* (101̄0) Sc₄PdNi₃ surface [R3̄m], thickness t = 3.9 Å: r²SCAN+rVV10 computed band gap 0.00 eV
* Pb₈S₃SeTe₄ [R3̄m], neutral Li in an interstitial position, 32 atoms per supercell, pure elements as reference: DFT-PBEsol formation energy -0.45 eV
* Au₄Cu [C2/m], neutral H in an interstitial position, 30-atom supercell: AM05 density of states within about 0.4 eV of the Fermi level 0.284 states/eV per atom
* CrSi4P4 [P1], Se substituting for P (site 1 of 4), 1 in 16: DFT-r2SCAN density of states within about 0.4 eV of the Fermi level 0.202 states/eV per atom, net spin moment of the cell 7 μB, largest spin moment on one atom 2.316 μB
* MnFeS3 [P21/m], (010) surface, 9.7 Å film: DFT-PBEsol (remark: doubtful) work function 5.36 eV
* Cu₃InTiSe₄ [P4̄3m]: DFT-PBEsol (remark: doubtful: the cell is unstable against strain in DFT) elastic constant C11 70.01 GPa, elastic constant C12 37.77 GPa, elastic constant C44 -7.75 GPa
* ZrZnGa₂ [P4/mmm], neutral Zn vacancy defect, 32-atom supercell: DFT-r2SCAN mean outward shift of the defect site's first shell of neighbours -0.038 Å, largest shift of a host atom 0.065 Å
* (001) SrMgGe surface [Pnma], thickness t = 16.9 Å: DFT-r2SCAN electron affinity 2.06 eV
* Al₅As₂Sb₃ [Cm]: evGW0@r²SCAN computed band gap 1.62 eV
* HfTeSe₄ [C2/m], nanosheet, thickness of 3 layers: HSE06+D3 computed smallest direct gap 1.242 eV, hole mass (harmonic mean over directions) 0.208 m_e
* Ag2Cu5 [I4/mmm], (100) surface, 4.1 Å film: EAM (force field) surface energy 1.30 J/m²
* (100) SmNi₂Ge₂ surface [I4/mmm], thickness t = 4.1 Å: DFT-HSE06 density of states within about 0.2 eV of the Fermi level 0.295 states/eV per atom, spin polarisation near the Fermi level 31.36 %